DFT results

Within r2SCAN+SOC, Hf₂GaC in R3m, No. 160 (pressure: 8 GPa) is found to have a volume of 15.4 Å³/atom.